Computed values

DFT (PBE) run on ordered Ta0.25Nb0.75C (space group Cmmm) finished: atomic volume = 11.3 Å³ per atom
MACE-MPA-0 (machine-learned potential) run on MnFe2Ni3 (space group P4/mmm), (001)-plane biaxial strain: -0.5% finished: atomic volume = 11.4 Å³ per atom